Computed values

cubic Hg2Nb2O7 in Fd-3m, no. 227 by HSE => theoretical least direct gap 2.63 eV
hexagonal GaSrZn in P63/mmc, no. 194 by r²SCAN => volume 25.2 Å³ per atom
Hf3ZrN3 in I-43m by r²SCAN => shear modulus 113 GPa, Young's modulus 290 GPa
hexagonal AcHg2 in P6/mmm, no. 191 by r²SCAN => width of the hyperbolic range of photon energy 0.00 eV, chroma C* 6, lightness L* 77, redness a* 6, yellowness b* 0.0, least plasma energy over polarisations 4.31 eV
trigonal BiIn2Te3 in P-3m1, no. 164, (01-11) surface plane by r2SCAN+rVV10 => surface energy 0.39 J/m²
tetragonal Ag2Li5Sr3 in P4/mbm, no. 127 by r²SCAN => bulk modulus 19 GPa
triclinic bismuth orthoniobate by r²SCAN => lattice thermal conductivity in its best direction at 300 K by the Boltzmann equation in r2SCAN 2.07 W/(m K)
monoclinic Ge2NiU2 in C2/m, no. 12 by r²SCAN => ratio of the second-greatest to the greatest of the three principal plasma energies 0.81, share of sunlight that a flat surface absorbs 45 %, transmittance of daylight through a film 10 nm thick 21 %, plasmonic quality −ε1/ε2 at 633 nm 0.00, reflectance at 633 nm 52 %, contrast of the reflectance between polarisations at 633 nm 1 points
LiTa3O8 in P21/c by r²SCAN => density 8.20 g/cm³, energy above competing phases -11 meV/atom, cohesive energy 7.06 eV/atom
Ti5N2 in C2/c by r2SCAN+DMFT at 600 K with no U on the anions, paramagnetic, from the conductivity under 0.5 eV => plasma energy of the conductivity under 0.5 eV by DMFT 3.18 eV
tetragonal AgBaIn2Sn in I4mm, no. 107 by r²SCAN => ratio of the second-greatest to the greatest of the three principal plasma energies 1, share of sunlight that a flat surface absorbs 41 %, transmittance of daylight through a film 10 nm thick 19 %, plasmonic quality −ε1/ε2 at 633 nm 0.18, reflectance at 633 nm 62 %, contrast of the reflectance between polarisations at 633 nm 9 points
chalcopyrite ZnSnP2 in I-42d by AMSET without the carriers' screening of phonons (r2SCAN's bands fitted to HSE06's, with spin-orbit coupling) => mobility of holes at 900 K by AMSET 51 cm²/(V s), peak power factor with holes at 900 K by AMSET 67.2 μW/(cm K²), Seebeck coefficient with 10¹⁹ holes per cm³ at 900 K by AMSET 482 μV/K, peak figure of merit with holes at 900 K for an assumed lattice 2.10, mobility of holes at 900 K by AMSET along the second-best axis 52 cm²/(V s), rate at which polar phonons scatter holes in the pure crystal at 900 K 60.8 per ps
rhombohedral C2TiV2 in R-3m, no. 166, (01-18) surface plane by r²SCAN => work function 3.94 eV
pyrite-type magnesium ditelluride in Pa-3, no. 205 by r2SCAN+rVV10 => density 5.31 g/cm³, energy above competing phases -30 meV/atom, cohesive energy 2.99 eV/atom
tetragonal Sc2SeSi in I41/amd, no. 141 by r²SCAN => volume 20.5 Å³ per atom
CuPt-ordered Ga0.5Al0.5As by r²SCAN => formation energy -0.54 eV per atom